Simulation summary

Calculations on monoclinic Al<sub>3</sub>Au<sub>7</sub>Ca<sub>2</sub> (P2/m) with DFT (r2SCAN) yield a Ca-3d N(E<sub>F</sub>) per eV per Ca atom of 0.36, an Au-5d N(E<sub>F</sub>) per eV per Au atom of 0.093 and an Al-3p N(E<sub>F</sub>) per eV per Al atom of 0.53.
Calculations on orthorhombic IrRh<sub>2</sub>V (Cmcm) with DFT (r2SCAN) yield an unscreened plasma energy of the conduction electrons of 5.06 eV, a lowest unscreened intraband plasma energy over electric-field directions of 4.81 eV, an energy of the lowest plasmon mode of 9.47 eV, an absorptance averaged over the solar spectrum in the opaque limit of 32 %, a daylight transmission at 10 nm thickness of 5 % and a width of the hyperbolic frequency range of 0.00 eV.
Calculations on tetragonal Au<sub>2</sub>Mg<sub>3</sub>Ge (P4/mmm) with DFT (r2SCAN) yield a CIE L* of 96, an a* of -2, a CIELAB b* of 5 and a chroma in the CIE L*a*b* colour space of 6.
Calculations on pyrite-type SiN<sub>2</sub> with DFT (r2SCAN) yield an average Bader volume of Si of 2.9 Å3 and an average Bader volume of N of 9.5 Å3.
With hybrid DFT (HSE06), we obtain for trigonal ScYS (P3m1) a max. abs. magnetic moment per Sc atom (within atomic spheres) of 0.28 Bohr magnetons and a max. abs. magnetic moment per Y atom (within atomic spheres) of 0.19 Bohr magnetons.
With r2SCAN+rVV10, we obtain for the 121Sb Mössbauer spectrum of trigonal Pt<sub>2</sub>PaCsSb<sub>2</sub> (P-3m1) a Sb isomer shift relative to InSb of 1.05 mm/s, a signed quadrupole coupling constant (QCC) of Sb of 4.90 mm/s, an EFG V<sub>zz</sub> (Sb) of -11.2 ×10²¹ V/m² and a η of the EFG at Sb of 0.00.
With r2SCAN+rVV10, we obtain for monoclinic Sn<sub>3</sub>Se<sub>2</sub>S<sub>2</sub> (C2/m) a formation energy per atom of -0.43 eV atom⁻¹.
With DFT (r2SCAN), we obtain for tetragonal Sn<sub>2</sub>PdMg<sub>2</sub> (I4<sub>1</sub>/amd) a Pd quadrupolar coupling magnitude of 19.9 MHz, a position of the highest-frequency peak in the palladium NQR spectrum of 5.97 MHz, an EFG V<sub>zz</sub> (Sn) of 17.1 ×10²¹ V/m² and a η of the EFG at Sn of 0.33.
Calculations on monoclinic Ta<sub>3</sub>Cs<sub>2</sub>Cl<sub>9</sub> (C2/m) with r2SCAN+rVV10 yield a formation energy per atom of -1.83 eV atom⁻¹.
Calculations on monoclinic Ti<sub>2</sub>Zr<sub>3</sub> (C2/c) with DFT (r2SCAN) yield a second-order elastic constant C<sub>46</sub> of 2.1 GPa.
With DFT (r2SCAN), we obtain for hexagonal Cu<sub>2</sub>Ca (P6/mmm) a B<sub>0</sub> of 59 GPa.
With DFT (r2SCAN), we obtain for half-Heusler BiPdY a 6p-projected electron count per Bi site in the occupied bands of 3.7 and an occupied Bi 6p band centre relative to the VBM of -3.18 eV.
With DFT (r2SCAN), we obtain for monoclinic Mo<sub>2</sub>Nb<sub>6</sub>Ti (C2/m) a volume of 17.3 A^3/atom.
Calculations on Ca2Cu3AuGe4 (P-4m2) with DFT (r2SCAN) yield a bare plasma frequency ω<sub>pl</sub> of 5.58 eV, an rms Fermi velocity ⟨v_F²⟩^(1/2) of 7.91 ×10⁵ m/s, a ρ<sub>0λ</sub> product of 12.9 ×10⁻¹⁶ Ω m², a smallest principal plasma frequency of 4.98 eV, a maximum plasma energy ħω_p of 5.86 eV and a resistivity × MFP along the best axis of 11.8 ×10⁻¹⁶ Ω m².
With r2SCAN+rVV10, we obtain for CsBaUSe4 (Cmcm) an occupied U 5f band centre relative to the VBM of -0.92 eV, a 4p-projected electron count per Se site in the occupied bands of 4.7 and an occupied Se 4p band centre relative to the VBM of -1.77 eV.
With DFT (r2SCAN), we obtain for TiIr4Zn2Ga (P4/mmm) a bare plasma frequency ω<sub>pl</sub> of 4.86 eV, an rms Fermi velocity ⟨v_F²⟩^(1/2) of 8.44 ×10⁵ m/s, a ρ<sub>0λ</sub> product of 18.0 ×10⁻¹⁶ Ω m², a smallest principal plasma frequency of 4.77 eV, a maximum plasma energy ħω_p of 5.03 eV and a resistivity × MFP along the best axis of 16.0 ×10⁻¹⁶ Ω m².
With DFT (r2SCAN), we obtain for rhombohedral Mn<sub>4</sub>NbTi (R3m) a real part of the relative permittivity at 633 nm of 3.0 and an ε″(633 nm) of 30.
Calculations on monoclinic Mn<sub>2</sub>Li<sub>2</sub>Cl<sub>7</sub> (C2/m) with r2SCAN+U+rVV10 yield a total magnetic moment per atom of 0.00 μB per atom.
With DFT (r2SCAN), we obtain for cubic VGaSr<sub>2</sub>O<sub>6</sub> (Fm-3m) an energy above the convex hull of 94 meV per atom, a cohesive energy of the solid of 5.61 eV atom⁻¹ and a density of 5.72 g/cm³.
With DFT (r2SCAN), we obtain for cubic Rh<sub>3</sub>La<sub>4</sub> (I-43d) a B<sub>0</sub> of 61 GPa.
Calculations on the 119Sn Mössbauer spectrum of Ba2Au4ZnSn3 (P-4m2) with DFT (r2SCAN) yield an average Mössbauer isomer shift (IS) referenced to CaSnO<sub>3</sub> or SnO<sub>2</sub> of 1.96 mm/s.
Calculations on orthorhombic Zn<sub>4</sub>Sr<sub>3</sub>Si<sub>4</sub> (Immm) with DFT (r2SCAN) yield a minimum Si–Si interatomic distance of 2.40 Å, a shortest Zn–Si distance of 2.43 Å, a shortest Sr–Zn distance of 3.26 Å and a shortest Sr–Si distance of 3.28 Å.
With DFT (r2SCAN), we obtain for monoclinic Ti<sub>3</sub>Bi<sub>3</sub>LaO<sub>12</sub> (Pc) a shortest Ti–O distance of 1.76 Å, a shortest Bi–O distance of 2.19 Å and a shortest La–O distance of 2.46 Å.
With hybrid DFT (HSE06), we obtain for monoclinic Mn<sub>2</sub>BrCl<sub>3</sub> (C2/m) a max. abs. magnetic moment per Mn atom (within atomic spheres) of 4.50 Bohr magnetons.